Simulation summary

Within r2SCAN+rVV10, the etch step O3(g) → O (on 1 S) + O2 (near the surface, with no covalent bond to it) (O3 breaking its O-O bond) on monolayer WS2 (1.39 nm² cell) (remark: not checked against measurements) is found to have an E$_{ads}$ before reaction (negative = bound) of -0.27 eV. The reaction O-H* + Cu(hfac)2 → O-Cu(hfac)* + Hhfac (first ligand exchange) on hydroxylated monoclinic-phase HfO$_2$ ($\bar{1}$11), OH site density 2.3 per nm² terminal plus 2.3 per nm² bridging (1.31 nm² cell) was studied in rev-vdW-DF2//r2SCAN+rVV10 (remark: not checked against measurements; a bond of the adsorbed molecule has already changed), where its E$_{ads}$ before reaction (negative = bound) equals -1.87 eV. The reaction O-H* + TiCl4 → O-TiCl3* + HCl (first ligand exchange) on Ge(100)-(2×1), with one OH and one H on each dimer, and every OH on the same side of the row (1.28 nm² cell) was studied in HSE06-D3(BJ)//r2SCAN+rVV10 with a CCSD(T) cluster correction (remark: not checked against measurements), where its E$_{ads}$ before reaction (negative = bound) equals -1.31 eV, its overall reaction energy, from separated reactants to separated products equals -0.77 eV, its energy of reaction from isolated reactants to adsorbed products, before any product desorbs equals -1.04 eV and its desorption energy E$_{des}$ (gaseous product) equals 0.27 eV. Within r2SCAN+rVV10, the etch step (*Si)2SiBr2 + H2O(g) → (*Si)SiBr2(OH) + *SiH (H2O breaking the Si-Si back bond; once the site has reacted with 1 Br2) on Si(100)(2×1) with two Br atoms per dimer (one on each Si) (1.18 nm² cell) (remark: not checked against measurements; includes the strain of a crowded layer; one ligand starts as a bridge to another atom) is found to have an adsorption energy E$_{ads}$ before reaction (negative = exothermic) of -0.24 eV and a reaction energy ΔE at the best site identified (product minus isolated reactants) of -1.60 eV. The etch step Cl2(g) → Cl (on 1 Ge) + Cl (on 1 O) (Cl2 breaking its Cl-Cl bond) on bare (110) surface of rutile GeO$_2$ (1.07 nm² cell) was studied in r2SCAN+rVV10 (remark: not checked against measurements; sensitive to the slab's thickness), where its adsorption energy E$_{ads}$ before reaction (negative = exothermic) equals -0.60 eV and its product energy relative to the separated reactants equals -0.74 eV. The reaction O-H* + Fe(iPr-amd)2 → O-Fe(iPr-amd)* + HiPr-amd (first ligand exchange; iPr-amd = N,N'-diisopropylacetamidinato) on OH-terminated α-Al$_2$O$_3$(0001) with a bridging-OH coverage of 15.3 per nm² (1.37 nm² cell) was studied in rev-vdW-DF2//r2SCAN+rVV10 (remark: not checked against measurements), where its E$_{ads}$ before reaction (negative = bound) equals -0.86 eV, its overall reaction energy, from separated reactants to separated products equals -0.20 eV, its ΔE$_{rxn}$ from the separated reactants to the separated products, at the most favourable site found equals -0.38 eV, its energy of reaction from isolated reactants to adsorbed products, before any product desorbs equals -0.97 eV and its desorption energy E$_{des}$ (gaseous product) equals 0.77 eV. Within rev-vdW-DF2//r2SCAN+rVV10, the reaction HfCl4 → HfCl3* + Cl* (dissociative adsorption) on clean (001) facet of monoclinic WO$_3$ (1.08 nm² cell) (remark: not checked against measurements) is found to have an E$_{ads}$ before reaction (negative = bound) of -1.22 eV and a reaction energy from separated reactants to product of -0.80 eV. Within r2SCAN+rVV10, the reaction N-Zr(NEtMe)3* + NH3 → N-Zr(NH2)(NEtMe)2* + HNEtMe (co-reactant's ligand exchange; following N-H* + Zr(NEtMe)4 → N-Zr(NEtMe)3* + HNEtMe; the grafted Zr is bonded to one NH and one NH2 of the surface) on β-Si$_3$N$_4$(0001) surface with 6.0 NH$_2$/nm² and 6.0 NH/nm² (1.50 nm² cell) (remark: not checked against measurements) is found to have an E$_{ads}$ before reaction (negative = bound) of -0.69 eV, an overall reaction energy, from separated reactants to separated products of 0.22 eV, a ΔE$_{rxn}$ from the separated reactants to the separated products, at the most favourable site found of -0.08 eV, an energy of reaction from isolated reactants to adsorbed products, before any product desorbs of -0.02 eV and a desorption energy E$_{des}$ (gaseous product) of 0.24 eV. Within r2SCAN+rVV10, the reaction Zn(CH3)2(g) → ZnCH3* + CH3* (dissociative adsorption) at two atoms of one trimer (bare As and bare As) on clean GaAs(111)B-2×2 (1.66 nm² cell) (remark: not checked against measurements) is found to have an E$_{ads}$ before reaction (negative = bound) of -0.37 eV and a reaction energy from separated reactants to product of -0.86 eV. The reaction O-InMe(dmp)* + O3 → O-In(dmp)(OOOMe)* (oxidant's insertion; following O-H* + InMe2(dmp) → O-InMe(dmp)* + CH4; the grafted In is bonded to one O of the surface; dmp = 3-dimethylaminopropyl) on α-cristobalite SiO$_2$(101) with 4.9 single Si-OH groups per nm² (1.63 nm² cell) was studied in HSE06-D3(BJ)//r2SCAN+rVV10 (remark: not checked against measurements; an electron probably moves on adsorption; the surface has already gained unpaired spins), where its E$_{ads}$ before reaction (negative = bound) equals -0.40 eV. The reaction CBr4(g) → CBr3* + Br* (dissociative adsorption; CBr3 goes to the P atom and Br to the In atom) at two bonded surface atoms (bare In and bare P) on (111)A-oriented InP with a clean 2×2 surface (1.80 nm² cell) was studied in RPBE//r2SCAN+rVV10 (remark: not checked against measurements), where its E$_{ads}$ before reaction (negative = bound) equals 0.23 eV and its reaction energy from separated reactants to product equals -0.05 eV. The reaction W(CO)6 → W(CO)5* + CO* (dissociative adsorption) on bare Pt(111) (1.07 nm² cell) was studied in r2SCAN+rVV10 (remark: not checked against measurements; its electronic state is in doubt), where its E$_{ads}$ before reaction (negative = bound) equals -2.79 eV, its reaction energy from separated reactants to product equals -3.82 eV and its ΔE$_{rxn}$ from the separated reactants to the product, at the most favourable site found equals -4.03 eV. Within RPBE//r2SCAN+rVV10, the reaction MeOH → OMe* + H* (dissociative adsorption) on bare AlN(10-10) (0.93 nm² cell) (remark: not checked against measurements) is found to have an E$_{ads}$ before reaction (negative = bound) of -0.93 eV and a reaction energy from separated reactants to product of -2.39 eV. The reaction O-SnI3* + H2O → O-SnI2(OH)* + HI (co-reactant's ligand exchange; following O-H* + SnI4 → O-SnI3* + HI; the grafted Sn is bonded to one O and two OH of the surface) on hydroxylated (010) surface of β-Ga$_2$O$_3$ with terminal and bridging OH densities of 5.8 and 5.8 nm⁻², respectively (1.37 nm² cell) was studied in RPBE//r2SCAN+rVV10 (remark: not checked against measurements), where its E$_{ads}$ before reaction (negative = bound) equals -0.25 eV, its overall reaction energy, from separated reactants to separated products equals 0.56 eV and its ΔE$_{rxn}$ from the separated reactants to the separated products, at the most favourable site found equals 0.33 eV. The reaction O-SnMe(NMe2)2* + H2O → O-SnMe(NMe2)(OH)* + HNMe2 (co-reactant's ligand exchange; following O-H* + SnMe(NMe2)3 → O-SnMe(NMe2)2* + HNMe2; the grafted Sn is bonded to one O of the surface) on hydroxylated bixbyite In2O3(111), with 3.4 bridging OH per nm² (1.78 nm² cell) was studied in ωB97M-V//r2SCAN+rVV10 (remark: not checked against measurements), where its E$_{ads}$ before reaction (negative = bound) equals -0.82 eV, its overall reaction energy, from separated reactants to separated products equals -0.33 eV, its energy of reaction from isolated reactants to adsorbed products, before any product desorbs equals -0.77 eV and its desorption energy E$_{des}$ (gaseous product) equals 0.44 eV. Within rev-vdW-DF2//r2SCAN+rVV10, the reaction SiH2Cl2 → SiH2Cl* + Cl* (dissociative adsorption) on pristine amorphous InGaZnO$_4$ (1.16 nm² cell) (remark: not checked against measurements; one patch of a glass that a learned potential made) is found to have an adsorption energy E$_{ads}$ of the reactant (negative = exothermic) of -1.00 eV. The etch step F2(g) → F (on a further Si and a further Ge) + F (on a further Si), with the surface's Si-Ge parted (the first reaction of F2 near the Si-Ge dimer bond of (*GeF)(*Si)2SiF) on Si$_{0.5}$Ge$_{0.5}$(100)-(2×1):F (one F per dimer atom) (near the site: one Ge that starts bonded to F at 1.75, Si at 2.40, Si at 2.47 and Ge at 2.44 Å, 1.22 nm² cell) was studied in HSE06-D3(BJ)//r2SCAN+rVV10 (remark: not checked against measurements; one random arrangement of the alloy), where its adsorption energy E$_{ads}$ before reaction (negative = exothermic) equals 0.02 eV and its product energy relative to the separated reactants equals -5.32 eV. The reaction O-In(acac)2* + H2O → O-In(OH)(acac)* + Hacac (co-reactant's ligand exchange; following O-H* + In(acac)3 → O-In(acac)2* + Hacac; the grafted In is bonded to one O and one OH of the surface) on hexagonal wurtzite ZnO(0001) surface hydroxylated with 5.6 bridge-bonded OH per nm² (1.08 nm² cell) was studied in ωB97M-V//r2SCAN+rVV10 (remark: not checked against measurements; the polar slab has an unscreened field), where its E$_{ads}$ before reaction (negative = bound) equals -1.03 eV, its overall reaction energy, from separated reactants to separated products equals 0.95 eV, its ΔE$_{rxn}$ from the separated reactants to the separated products, at the most favourable site found equals 0.84 eV, its energy of reaction from isolated reactants to adsorbed products, before any product desorbs equals -0.14 eV and its desorption energy E$_{des}$ (gaseous product) equals 1.08 eV. The reaction H2S(g) → SH* + H* (dissociative adsorption; SH goes to the Ga atom and H to the P atom) at the two atoms of one dimer (bare Ga and bare P) on clean GaP(001)-2×4 with mixed dimers (2.36 nm² cell) was studied in RPBE//r2SCAN+rVV10 (remark: not checked against measurements), where its adsorption energy E$_{ads}$ of the reactant (negative = exothermic) equals -0.19 eV and its reaction energy ΔE (separated reactants → product) equals -0.82 eV. Within HSE06-D3(BJ)//r2SCAN+rVV10, the reaction SiH3(g) + H* → SiH4(g) (abstraction by a radical) at a surface C atom on H-covered diamond (110) surface (1.07 nm² cell) (remark: not checked against measurements) is found to have an E$_{ads}$ before reaction (negative = bound) of -0.28 eV, an overall reaction energy, from separated reactants to separated products of 0.29 eV, an energy of reaction from isolated reactants to adsorbed products, before any product desorbs of -0.01 eV and a desorption energy E$_{des}$ (gaseous product) of 0.30 eV. The etch step O2(g) → O (on 1 Mo and 1 S) + O (on 3 Mo) (O2 breaking its O-O bond) on MoS$_2$ monolayer missing one top S in every 16 (1.40 nm² cell) was studied in rev-vdW-DF2//r2SCAN+rVV10 (remark: not checked against measurements), where its adsorption energy E$_{ads}$ before reaction (negative = exothermic) equals -2.30 eV and its product energy relative to the separated reactants equals -3.90 eV. Within r2SCAN+rVV10, the reaction NH3(g) → NH2* + H* (dissociative adsorption; NH2 goes to the In atom and H to the As atom) at two bonded surface atoms (bare In and bare As) on clean InAs (110) facet (1.57 nm² cell) (remark: not checked against measurements) is found to have an E$_{ads}$ before reaction (negative = bound) of -1.16 eV and a reaction energy from separated reactants to product of 0.54 eV. Within HSE06-D3(BJ)//r2SCAN+rVV10, the ligand transfer Cl* + HCOOH → HCOO* + HCl, which hands HCOO to a top Cu atom (originally bonded to 3 Cl) on CuCl(110) (1.60 nm² cell) (remark: not checked against measurements; the whole slab distorted, so it may not be the real surface) is found to have an E$_{ads}$ before reaction (negative = bound) of -0.49 eV, a net reaction energy including product desorption, relative to the separated reactants of 0.85 eV, an energy of reaction from the isolated reactants to the adsorbed products, without desorption of 0.56 eV and a desorption energy of the product molecule of 0.30 eV. Within rev-vdW-DF2//r2SCAN+rVV10, the ligand transfer F* + SiCl2(CH3)2 → Cl* + SiFCl(CH3)2, which hands Cl to a top Ga atom (originally bonded to 3 N and 3 F) on GaN(0001) at θ(F) = 0.75 ML with respect to top-layer Ga (1.40 nm² cell) (remark: not checked against measurements; other bonds change too; the polar slab has an unscreened field) is found to have an E$_{ads}$ before reaction (negative = bound) of -1.12 eV, a net reaction energy including product desorption, relative to the separated reactants of -0.75 eV, an energy of reaction from the isolated reactants to the adsorbed products, without desorption of -1.83 eV and a desorption energy of the product molecule of 1.08 eV.